Relaxed structures from a DFT study of Si on As's site at the As core of the 90° Shockley partial in AlAs (F-43m)

They can include metastable forms and reference structures, such as a clean host or a free molecule. Learned potentials proposed many of the starting structures, and made any amorphous part.

The defect in the dipole's cell (Al288As287Si, charge -1), relaxed in r2SCAN:
576
Lattice="19.6482 -19.728 0.0167 22.0094 19.728 -0.0284 0 0 16.0645" pbc="T T T"
Al 22.731 -16.023 0.012
Al 18.003 -12.734 0.01
As 10.99 -10.263 0.023
As 17.98 -10.268 0.007
Al 20.302 -9.449 0.005
As 20.344 -6.986 0.005
As 27.231 -7.001 0.001
Al 22.663 -6.158 0.002
Al 29.541 -6.213 0.021
Al 8.612 -6.122 0.017
As 36.275 -3.803 -0.006
As 8.517 -3.665 0.018
As 22.798 -3.694 0
As 29.609 -3.747 0.016
Al 3.812 -2.861 0.01
Al 18.215 -2.869 0
Al 1.096 0.418 0.013
Al 7.929 0.403 0.037
As 35.481 2.836 0.002
As 21.198 2.876 -0.005
Al 23.528 3.714 -0.008
Al 37.792 3.705 -0.01
Al 16.689 3.754 -0.002
As 30.644 6.125 0.048
As 16.756 6.196 0.007
As 23.64 6.173 -0.001
Al 19.053 7 0
Al 25.974 6.987 0.002
Al 32.983 6.969 -0.007
As 12.155 9.418 -0.011
As 19.069 9.452 0.007
As 26.003 9.453 0.001
Al 14.457 10.212 0.028
Al 21.369 10.283 -0.003
Al 28.331 10.283 0.011
As 21.323 12.743 -0.007
As 28.299 12.75 -0.005
Al 16.719 13.48 -0.001
Al 23.631 13.569 -0.011
As 23.51 16.028 -0.024
Al 18.879 16.832 -0.022
As 3.434 -0.414 0.071
Al 30.669 3.622 0.055
As 14.43 12.657 0.074
Al 31.928 -3.015 0.235
Al 13.978 0.613 0.25
As 32.487 -0.618 0.745
Al 11.652 0.604 1.359
As 34.782 -0.624 1.755
As 12.26 -3.574 1.858
As 28.861 -0.468 1.939
Al 24.38 0.431 1.932
As 10.969 2.93 1.92
As 16.982 -16.841 2.015
Al 19.291 -16.014 2.02
As 19.174 -13.556 2.015
As 26.065 -13.525 1.99
Al 14.472 -12.765 2.015
Al 21.485 -12.736 2.014
As 14.475 -10.279 2.013
As 21.453 -10.276 2.011
As 28.337 -10.278 1.996
Al 30.653 -9.526 2.009
Al 9.829 -9.397 2.033
Al 16.811 -9.449 2.016
Al 23.76 -9.447 2.011
As 30.643 -7.092 2.015
As 16.858 -6.978 2.02
As 23.792 -6.989 2.009
As 9.842 -6.902 2.024
Al 19.195 -6.16 2.014
Al 26.102 -6.181 2.006
Al 12.193 -6.059 1.952
As 5.029 -3.666 2.026
As 19.335 -3.697 2.018
As 26.202 -3.719 1.999
Al 35.151 -3.051 2.021
Al 21.675 -2.858 2.003
Al 28.509 -2.924 2.013
Al 14.704 -2.816 1.986
As 22.028 -0.409 1.986
Al 17.549 0.407 2.032
Al 39.315 0.434 1.968
As 4.227 2.871 1.999
As 17.769 2.868 2.007
As 24.69 2.881 1.995
Al 34.19 3.574 2.007
Al 20.071 3.704 2.007
Al 27.059 3.681 1.996
Al 6.49 3.755 1.962
Al 13.235 3.792 1.97
As 34.145 6.079 1.997
As 13.297 6.228 2.005
As 20.181 6.163 2.009
As 27.143 6.154 2.011
Al 8.714 7.009 1.956
Al 15.605 6.983 2.014
Al 22.491 6.999 2.007
Al 29.49 6.972 2.046
As 15.613 9.427 2.032
As 22.523 9.462 2.007
As 29.513 9.46 2.026
Al 17.909 10.25 2.016
Al 24.842 10.291 2.007
As 17.867 12.703 2.017
As 24.81 12.756 2.001
Al 20.156 13.548 2.002
Al 27.132 13.597 2.004
As 20.035 16.006 1.988
Al 22.322 16.851 1.983
As 21.985 19.305 1.985
Al 32.936 -6.314 2.125
Al 7.356 -2.789 2.059
As 15.274 -0.422 2.063
Al 4.642 0.425 2.054
As 7.022 -0.341 2.178
As 31.759 2.787 2.161
As 32.894 -3.882 2.269
Al 31.099 0.416 2.473
As 11.796 -0.388 3.675
Al 11.203 -2.759 3.928
As 38.113 -0.423 3.921
Al 27.713 0.421 3.894
Al 35.732 0.416 3.885
Al 9.866 3.782 3.949
As 20.445 -16.85 4.025
Al 22.745 -16.023 4.027
As 15.675 -13.567 4.021
As 22.63 -13.566 4.021
Al 18.002 -12.741 4.021
Al 24.929 -12.742 4.014
As 10.991 -10.276 4.034
As 17.98 -10.278 4.019
As 24.886 -10.29 4.016
Al 20.302 -9.456 4.018
Al 27.189 -9.494 4.008
Al 13.315 -9.403 4.013
As 27.187 -7.054 4.014
As 20.346 -6.994 4.017
As 13.338 -6.911 3.993
Al 29.503 -6.338 4.022
Al 22.662 -6.161 4.014
Al 15.698 -6.124 4.026
Al 8.685 -6.004 4.035
As 29.493 -3.918 4.006
As 15.805 -3.656 4.035
As 22.792 -3.701 4.009
As 8.714 -3.487 4.039
Al 3.791 -2.87 4.024
Al 18.188 -2.853 4.022
Al 25.11 -2.874 4.004
As 3.441 -0.418 4.017
As 25.409 -0.419 3.975
Al 1.12 0.424 3.998
Al 14.093 0.389 4.038
Al 20.924 0.421 4.026
As 28.214 2.845 4.031
As 14.324 2.862 3.964
As 21.208 2.875 4.013
As 35.45 2.859 4.005
As 7.565 3.014 3.996
Al 16.622 3.684 4.006
Al 23.536 3.711 4.004
Al 37.791 3.698 3.985
As 16.723 6.143 4.02
As 9.858 6.229 3.959
As 23.65 6.177 4.011
Al 12.156 7.012 4.008
Al 19.026 6.97 4.015
Al 25.982 7.003 4.013
Al 32.99 6.957 4.013
As 12.15 9.449 4.017
As 19.055 9.427 4.019
As 26.023 9.478 4.013
Al 14.465 10.202 4.048
Al 21.356 10.269 4.015
Al 28.355 10.328 4.023
As 21.315 12.729 4.01
As 28.359 12.815 4.009
Al 16.722 13.495 4.034
Al 23.621 13.56 4.005
As 23.496 16.018 3.993
Al 18.878 16.852 3.987
As 36.284 -3.778 4.052
As 18.582 -0.411 4.08
As 30.646 6.112 4.081
As 14.449 12.636 4.093
Al 30.631 3.625 4.15
Al 31.705 -3.044 4.268
Al 8.045 0.614 4.27
As 31.191 -0.626 4.804
Al 10.367 0.602 5.381
As 28.879 -0.617 5.78
As 34.805 -0.482 5.929
Al 39.296 0.422 5.938
As 10.98 2.936 5.936
As 16.956 -16.851 6.025
Al 19.277 -16.025 6.03
As 19.164 -13.565 6.032
As 26.064 -13.524 6.037
Al 14.51 -12.725 6.03
Al 21.478 -12.745 6.03
As 14.491 -10.253 6.019
As 21.444 -10.284 6.029
As 28.339 -10.277 6.017
Al 23.751 -9.458 6.021
Al 30.649 -9.505 6.043
Al 9.83 -9.403 6.042
Al 16.825 -9.441 6.026
As 16.87 -6.978 6.021
As 23.776 -7.004 6.024
As 9.841 -6.909 6.038
Al 19.205 -6.161 6.024
Al 26.086 -6.213 6.024
Al 12.19 -6.061 6.022
As 26.161 -3.761 6.022
As 5.006 -3.696 6.024
As 19.343 -3.703 6.019
As 12.25 -3.573 6.022
Al 28.471 -3.036 6.005
Al 21.682 -2.864 6.02
Al 35.124 -2.945 6.039
Al 7.321 -2.806 6.029
As 22.043 -0.417 6.026
Al 24.362 0.442 6.003
As 4.219 2.877 6.025
As 17.743 2.863 6.019
As 24.679 2.891 6.019
Al 13.267 3.723 5.981
Al 20.058 3.693 6.015
Al 27.035 3.706 6.017
Al 6.491 3.755 6.03
As 13.291 6.176 6.001
As 20.173 6.156 6.022
As 27.134 6.171 6.028
As 34.194 6.16 6.025
Al 8.717 7.005 5.979
Al 15.595 6.966 6.03
Al 22.486 6.99 6.018
As 22.518 9.452 6.021
As 29.51 9.468 6.036
Al 17.909 10.234 6.029
Al 24.837 10.279 6.02
As 17.877 12.685 6.03
As 24.8 12.742 6.012
Al 20.158 13.553 6.016
Al 27.119 13.577 6.011
As 20.036 16.016 5.999
Al 22.325 16.859 6
As 22.001 19.317 5.974
As 30.642 -7.067 6.052
Al 32.944 -6.302 6.111
Al 14.665 -2.795 6.062
As 6.748 -0.407 6.102
Al 4.474 0.415 6.063
Al 17.379 0.416 6.072
Al 34.276 3.693 6.051
Al 29.479 6.986 6.065
As 15.611 9.413 6.053
As 32.908 -3.863 6.198
As 14.994 -0.349 6.185
As 31.944 2.834 6.176
Al 32.591 0.455 6.495
As 10.221 -0.404 7.681
Al 10.838 -2.784 7.936
Al 27.949 0.424 7.918
Al 35.955 0.4 7.893
As 20.434 -16.852 8.04
Al 22.733 -16.023 8.043
As 15.677 -13.558 8.044
As 22.633 -13.56 8.039
Al 18.003 -12.735 8.043
Al 24.922 -12.701 8.031
As 17.977 -10.27 8.04
As 24.898 -10.25 8.032
Al 20.301 -9.45 8.037
Al 27.209 -9.457 8.025
Al 13.323 -9.429 8.033
As 13.368 -6.954 8.008
As 20.342 -6.987 8.037
As 27.231 -7.002 8.034
Al 22.662 -6.159 8.034
Al 8.611 -6.122 8.049
Al 15.718 -6.149 8.032
As 36.275 -3.799 8.027
As 8.517 -3.666 8.05
As 15.854 -3.692 8.027
As 22.796 -3.695 8.031
Al 3.812 -2.86 8.043
Al 18.214 -2.87 8.032
Al 25.12 -2.861 8.024
As 18.585 -0.428 8.025
As 25.564 -0.416 7.953
As 38.26 -0.434 7.976
Al 1.097 0.419 8.046
Al 20.904 0.423 8.013
As 35.471 2.833 8.046
As 7.629 2.879 8.011
As 21.194 2.875 8.025
As 28.242 2.865 8.004
As 14.404 3.012 8.015
Al 23.523 3.715 8.024
Al 37.795 3.706 8.02
Al 9.884 3.765 7.951
Al 16.688 3.754 8.031
As 9.855 6.209 7.982
As 16.756 6.196 8.04
As 23.637 6.174 8.03
Al 12.161 6.979 8.011
Al 19.052 7 8.034
Al 25.969 6.99 8.038
Al 32.989 6.968 8.041
As 12.155 9.418 8.021
As 19.069 9.452 8.04
As 26 9.456 8.032
Al 21.369 10.283 8.03
Al 28.328 10.285 8.044
As 21.323 12.743 8.026
As 28.298 12.751 8.026
Al 16.719 13.481 8.031
Al 23.631 13.57 8.022
As 23.51 16.029 8.009
Al 18.88 16.831 8.011
As 10.989 -10.266 8.055
Al 29.54 -6.216 8.055
As 29.606 -3.749 8.051
As 3.435 -0.414 8.103
Al 7.93 0.403 8.07
Al 30.641 3.632 8.135
As 30.65 6.119 8.071
Al 14.458 10.212 8.06
As 14.431 12.658 8.106
Al 31.924 -3.018 8.265
Al 13.978 0.613 8.283
As 32.474 -0.611 8.782
Al 11.652 0.604 9.392
As 34.775 -0.616 9.791
As 12.26 -3.574 9.89
As 16.98 -16.841 10.045
Al 19.29 -16.014 10.048
As 19.174 -13.556 10.048
As 26.065 -13.525 10.022
Al 21.485 -12.736 10.046
As 14.475 -10.279 10.047
As 21.452 -10.276 10.043
As 28.337 -10.279 10.029
Al 30.653 -9.527 10.041
Al 16.811 -9.449 10.05
Al 23.759 -9.448 10.043
As 30.643 -7.094 10.047
As 23.791 -6.99 10.04
Al 19.195 -6.16 10.047
Al 26.1 -6.183 10.039
Al 12.193 -6.059 9.985
As 26.2 -3.721 10.032
Al 21.674 -2.859 10.036
Al 14.704 -2.817 10.018
As 28.857 -0.472 9.975
As 22.027 -0.409 10.018
Al 24.378 0.431 9.968
Al 39.315 0.434 10.004
As 4.227 2.871 10.031
As 10.969 2.93 9.952
As 17.769 2.868 10.039
As 24.689 2.881 10.019
Al 20.071 3.704 10.04
Al 27.058 3.68 10.038
Al 6.49 3.755 9.995
Al 13.235 3.792 10.003
As 34.146 6.08 10.04
As 13.296 6.228 10.037
As 20.181 6.163 10.042
As 27.144 6.153 10.039
Al 8.714 7.009 9.989
Al 15.605 6.984 10.047
Al 22.491 6.999 10.041
As 22.524 9.462 10.04
Al 17.908 10.25 10.048
Al 24.842 10.291 10.041
As 17.867 12.704 10.049
As 24.81 12.756 10.033
Al 20.156 13.548 10.035
Al 27.132 13.597 10.037
As 20.035 16.007 10.021
Al 22.322 16.851 10.016
As 21.985 19.305 10.017
Al 14.472 -12.765 10.056
Al 9.829 -9.397 10.069
As 16.858 -6.978 10.053
As 9.842 -6.902 10.055
As 5.029 -3.667 10.059
As 19.334 -3.697 10.051
Al 35.147 -3.047 10.053
Al 28.507 -2.928 10.051
Al 7.357 -2.79 10.092
As 15.274 -0.422 10.095
Al 4.642 0.425 10.087
Al 17.549 0.407 10.064
Al 34.187 3.576 10.066
Al 29.493 6.967 10.088
As 15.613 9.428 10.065
As 29.514 9.456 10.05
Al 32.935 -6.312 10.156
As 7.022 -0.341 10.21
As 31.755 2.792 10.181
As 32.891 -3.88 10.298
Al 31.088 0.42 10.527
As 11.796 -0.388 11.708
Al 27.711 0.43 11.931
Al 35.729 0.427 11.938
Al 24.927 -12.744 12.046
As 24.884 -10.292 12.048
Al 27.188 -9.497 12.041
Al 13.315 -9.399 12.048
As 27.184 -7.058 12.047
As 20.346 -6.993 12.049
As 13.339 -6.907 12.025
Al 22.662 -6.161 12.047
As 29.49 -3.927 12.04
As 22.792 -3.701 12.042
Al 25.11 -2.874 12.038
Al 11.203 -2.759 11.96
As 3.44 -0.419 12.049
As 25.409 -0.42 12.008
As 38.11 -0.423 11.952
Al 1.119 0.424 12.031
As 14.325 2.862 11.996
As 21.211 2.875 12.044
As 35.457 2.866 12.05
As 7.564 3.014 12.029
Al 16.623 3.684 12.039
Al 23.541 3.71 12.036
Al 37.786 3.698 12.016
Al 9.866 3.782 11.981
As 9.858 6.228 11.992
As 23.653 6.175 12.043
Al 12.156 7.012 12.04
Al 19.027 6.97 12.048
Al 25.987 6.999 12.048
As 12.15 9.449 12.049
As 26.026 9.475 12.044
Al 21.357 10.268 12.048
As 21.315 12.729 12.042
As 28.361 12.812 12.04
Al 23.621 13.56 12.038
As 23.495 16.018 12.026
Al 18.876 16.853 12.019
As 20.442 -16.85 12.056
Al 22.743 -16.024 12.059
As 15.678 -13.564 12.057
As 22.629 -13.567 12.053
Al 18.002 -12.74 12.054
As 10.992 -10.272 12.067
As 17.982 -10.276 12.052
Al 20.303 -9.455 12.051
Al 29.499 -6.343 12.055
Al 15.699 -6.121 12.058
Al 8.685 -6.004 12.067
As 36.282 -3.777 12.082
As 15.806 -3.654 12.068
As 8.714 -3.487 12.071
Al 3.791 -2.87 12.057
Al 18.189 -2.852 12.055
As 18.583 -0.41 12.112
Al 14.093 0.39 12.07
Al 20.925 0.422 12.059
As 28.212 2.847 12.051
As 16.724 6.144 12.053
As 30.644 6.109 12.104
Al 32.985 6.958 12.062
As 19.055 9.427 12.051
Al 14.464 10.204 12.08
Al 28.358 10.323 12.054
As 14.447 12.638 12.124
Al 16.72 13.497 12.065
Al 30.655 3.606 12.236
Al 31.699 -3.044 12.298
Al 8.045 0.613 12.303
As 31.212 -0.637 12.837
Al 10.367 0.602 13.414
As 28.893 -0.614 13.806
As 28.338 -10.279 14.05
Al 28.473 -3.029 14.035
As 34.794 -0.494 13.965
Al 24.364 0.443 14.037
Al 39.294 0.423 13.97
As 10.98 2.935 13.968
Al 13.267 3.723 14.013
Al 20.062 3.692 14.048
Al 27.044 3.697 14.049
As 13.291 6.176 14.034
Al 8.716 7.004 14.012
As 24.8 12.74 14.044
Al 20.157 13.553 14.048
Al 27.121 13.574 14.042
As 20.035 16.016 14.03
Al 22.323 16.859 14.032
As 22 19.317 14.006
As 16.956 -16.85 14.057
Al 19.274 -16.026 14.062
As 19.164 -13.565 14.065
As 26.062 -13.525 14.069
Al 14.508 -12.714 14.063
Al 21.477 -12.745 14.063
As 21.444 -10.284 14.061
As 14.498 -10.241 14.051
Al 23.751 -9.458 14.054
Al 30.648 -9.506 14.076
Al 9.831 -9.401 14.074
Al 16.829 -9.434 14.059
As 30.641 -7.069 14.085
As 16.873 -6.972 14.053
As 23.777 -7.003 14.057
As 9.842 -6.906 14.071
Al 32.942 -6.299 14.144
Al 19.207 -6.157 14.057
Al 26.087 -6.211 14.057
Al 12.19 -6.059 14.054
As 26.164 -3.76 14.054
As 5.006 -3.698 14.056
As 19.345 -3.7 14.052
As 12.251 -3.571 14.055
Al 21.683 -2.863 14.053
Al 35.123 -2.942 14.071
Al 7.321 -2.807 14.062
Al 14.665 -2.794 14.095
As 6.747 -0.408 14.135
As 22.045 -0.417 14.059
Al 4.473 0.415 14.095
Al 17.381 0.417 14.104
As 4.217 2.876 14.057
As 17.746 2.864 14.051
As 24.682 2.89 14.051
Al 34.204 3.682 14.087
Al 6.489 3.754 14.062
As 20.175 6.155 14.054
As 27.14 6.167 14.059
As 34.209 6.169 14.057
Al 15.594 6.967 14.062
Al 22.489 6.988 14.05
Al 29.489 6.982 14.095
As 15.61 9.414 14.085
As 22.52 9.451 14.053
As 29.511 9.467 14.067
Al 17.909 10.235 14.06
Al 24.839 10.277 14.052
As 17.876 12.685 14.061
As 32.907 -3.864 14.229
As 14.995 -0.348 14.217
Si 31.927 2.838 14.203
Al 32.592 0.521 14.527
As 10.221 -0.404 15.713
Al 27.957 0.436 15.941
Al 35.951 0.404 15.916
As 13.369 -6.951 16.041
Al 10.838 -2.784 15.968
As 25.57 -0.414 15.986
As 38.258 -0.434 16.008
Al 20.905 0.424 16.046
As 7.628 2.879 16.043
As 28.241 2.872 16.046
As 14.404 3.012 16.048
Al 9.883 3.765 15.983
As 9.854 6.209 16.014
Al 12.161 6.979 16.043
As 20.432 -16.852 16.073
As 15.68 -13.556 16.073
As 22.632 -13.56 16.071
Al 24.922 -12.7 16.063
As 24.898 -10.25 16.064
Al 27.209 -9.456 16.057
Al 13.323 -9.426 16.063
Al 15.719 -6.146 16.064
As 15.854 -3.69 16.06
Al 25.122 -2.857 16.055
As 18.587 -0.427 16.058
